According to HSE, triclinic MgZnSeS in P1 ((001)-plane biaxial strain: -1.2%) has a calculated smallest direct gap of 2.912 eV. According to mTASK, tetragonal KO in P4₂/mnm has a calculated smallest direct gap of 5.227 eV. According to DD-r2SCANH, tetragonal Ti₂N₂O in I4/mmm (same cell size and shape as Zr₂N₂O) has a calculated smallest direct gap of 2.202 eV. According to optB88-vdW, Ge5S3Te2 in C2/m has a calculated smallest direct gap of 0.490 eV. According to DFT-LDA, monoclinic La₄S₂TeSeH₄ in C2/m ((010) biaxial strain, ε_∥ = +1.5%, ε_⊥ = 0) has a calculated smallest direct gap of 1.908 eV. According to RS-DDH, monoclinic YInSc₂Al₂N₆ in Cm has a calculated smallest direct gap of 2.546 eV. According to HISS, InBAl2Sb4 in I-4 has a calculated smallest direct gap of 1.381 eV and a hole mass (harmonic mean over directions) of 0.177 m_e. According to HSE, GaSiCN in P3m1 (on the lattice of AlSiCN) has a calculated smallest direct gap of 4.516 eV. At the r²SCAN level, K2NaIrH6 in Fm-3m (-0.8% biaxial strain in the (110) plane) shows a calculated smallest direct gap of 2.949 eV. At the rev-vdW-DF2 level, rhombohedral Li₄NCl in R3̄m ((0001)-plane biaxial strain: +1%) shows a calculated smallest direct gap of 1.769 eV. According to HSE, trigonal NaCaInF₆ in P3 has a calculated smallest direct gap of 6.940 eV. According to RS-DDH, monoclinic YScAl₂N₄ in C2/m ((001)-plane biaxial strain: +3%) has a calculated smallest direct gap of 2.468 eV.